Simulation summary

[r2SCAN+U] InVO2 (space group C2/m): nearest neighbours (V–O) = 2.01 Å, nearest neighbours (In–O) = 2.25 Å
[r2SCAN+U] EuFeO6Te (space group P-31c): nearest neighbours (Te–O) = 1.93 Å, nearest neighbours (Fe–O) = 2.02 Å, nearest neighbours (Eu–O) = 2.37 Å
[r2SCAN meta-GGA] CoZr3 (space group Pnma): nearest neighbours (Zr–Co) = 2.53 Å
[r2SCAN+rVV10] C20H24N2O10 (space group P-1): nearest neighbours (H–O) = 0.96 Å, nearest neighbours (H–N) = 1.04 Å, nearest neighbours (C–H) = 1.08 Å, nearest neighbours (C–O) = 1.23 Å, nearest neighbours (C–C) = 1.38 Å
[r2SCAN meta-GGA] Fe2La6Mg (space group Immm): nearest neighbours (Fe–Fe) = 2.31 Å, nearest neighbours (La–Fe) = 2.98 Å, nearest neighbours (La–Mg) = 3.27 Å
[r2SCAN meta-GGA] Co3FeGe (space group Cmcm): nearest neighbours (Fe–Co) = 2.44 Å, nearest neighbours (Co–Ge) = 2.45 Å
[r2SCAN meta-GGA] Sr2PdZnN (space group P21/m): nearest neighbours (Zn–N) = 1.91 Å, nearest neighbours (Pd–Zn) = 2.46 Å, nearest neighbours (Sr–N) = 2.51 Å
[r2SCAN meta-GGA] MgPdSi (space group P2_1/c): nearest neighbours (Si–Si) = 2.33 Å, nearest neighbours (Pd–Si) = 2.35 Å, nearest neighbours (Mg–Si) = 2.83 Å
[r2SCAN meta-GGA] Na11O8Zn2 (space group Pmm2): nearest neighbours (Zn–O) = 1.94 Å, nearest neighbours (Na–O) = 2.24 Å
[r2SCAN meta-GGA] CuRhSi2Zr (space group I-4m2): nearest neighbours (Si–Si) = 2.31 Å, nearest neighbours (Cu–Si) = 2.37 Å, nearest neighbours (Rh–Si) = 2.37 Å, nearest neighbours (Zr–Si) = 2.91 Å
[r2SCAN+U+rVV10] Cl8LiV3 (space group R-3m): nearest neighbours (V–Cl) = 2.44 Å, nearest neighbours (Li–Cl) = 2.52 Å
[r2SCAN meta-GGA] Be4HfOs (space group F-43m): nearest neighbours (Be–Be) = 2.23 Å, nearest neighbours (Hf–Be) = 2.65 Å, nearest neighbours (Os–Be) = 2.65 Å
[r2SCAN meta-GGA] SRO (SrRuO3) (space group Cmmm): nearest neighbours (Ru–O) = 1.95 Å, nearest neighbours (Sr–O) = 2.51 Å
[r2SCAN meta-GGA] NPtV3 (space group Pmmm): nearest neighbours (V–N) = 1.97 Å, nearest neighbours (V–Pt) = 2.75 Å
[r2SCAN+rVV10] Ba2Na3NpSe6 (space group C2/m): nearest neighbours (Np–Se) = 2.74 Å, nearest neighbours (Na–Se) = 2.96 Å, nearest neighbours (Ba–Se) = 3.20 Å
[r2SCAN meta-GGA] Co6SrY12 (space group Im-3): nearest neighbours (Co–Co) = 2.18 Å, nearest neighbours (Y–Co) = 2.69 Å, nearest neighbours (Sr–Y) = 3.69 Å
[r2SCAN meta-GGA] Ca2N3Ta (space group Cmce): nearest neighbours (Ta–N) = 1.89 Å, nearest neighbours (Ca–N) = 2.36 Å
[r2SCAN meta-GGA] Y2IrZnC (space group P4/mmm): nearest neighbours (Ir–C) = 1.92 Å, nearest neighbours (Y–C) = 2.49 Å, nearest neighbours (Y–Zn) = 3.15 Å
[r2SCAN meta-GGA] Ni7PdRh2 (space group P-1): nearest neighbours (Ni–Rh) = 2.47 Å, nearest neighbours (Ni–Ni) = 2.48 Å, nearest neighbours (Ni–Pd) = 2.57 Å
[r2SCAN+rVV10] C13H15NO3 (space group Cc): nearest neighbours (C–H) = 1.08 Å, nearest neighbours (C–O) = 1.21 Å, nearest neighbours (C–N) = 1.38 Å, nearest neighbours (C–C) = 1.39 Å
[r2SCAN meta-GGA] As2CoSc3 (space group Pnma): nearest neighbours (Co–As) = 2.37 Å, nearest neighbours (Sc–Co) = 2.55 Å
[r2SCAN meta-GGA] FeRhSi2Sr (space group I-4m2): nearest neighbours (Fe–Si) = 2.36 Å, nearest neighbours (Rh–Si) = 2.36 Å, nearest neighbours (Sr–Si) = 3.24 Å
[r2SCAN+rVV10] HfRaS3 (space group Pm-3m): nearest neighbours (Hf–S) = 2.50 Å, nearest neighbours (Ra–S) = 3.54 Å
[r2SCAN meta-GGA] Cr8GaS16Zn3 (space group R3m): nearest neighbours (Ga–S) = 2.32 Å, nearest neighbours (Zn–S) = 2.33 Å, nearest neighbours (Cr–S) = 2.39 Å
[r2SCAN meta-GGA] Au2Ba8Si (space group Cm): nearest neighbours (Ba–Au) = 3.25 Å, nearest neighbours (Ba–Si) = 3.31 Å
[r2SCAN meta-GGA] As2MnNb6 (space group P-62m): nearest neighbours (Nb–Mn) = 2.48 Å, nearest neighbours (Nb–As) = 2.71 Å
[r2SCAN+rVV10] Fr2O3Pu (space group Cmc2_1): nearest neighbours (Pu–O) = 2.03 Å, nearest neighbours (Fr–O) = 3.03 Å
[r2SCAN meta-GGA] CoNi12Rh3 (space group P4/mmm): nearest neighbours (Co–Ni) = 2.45 Å, nearest neighbours (Ni–Ni) = 2.45 Å, nearest neighbours (Ni–Rh) = 2.53 Å
[r2SCAN+rVV10] Ba2CuAuN (space group P4/mmm): nearest neighbours (Cu–N) = 1.85 Å, nearest neighbours (Ba–N) = 2.84 Å, nearest neighbours (Ba–Au) = 3.39 Å
[r2SCAN meta-GGA] Ag5AuBa6 (space group Cmmm): nearest neighbours (Ba–Au) = 3.47 Å, nearest neighbours (Ba–Ag) = 3.49 Å
[r2SCAN+U] CoF5Fe (space group Immm): nearest neighbours (Fe–F) = 1.87 Å, nearest neighbours (Co–F) = 1.92 Å
[r2SCAN+U] Cu7Mn11O24 (space group P1): nearest neighbours (Mn–O) = 1.87 Å, nearest neighbours (Cu–O) = 1.94 Å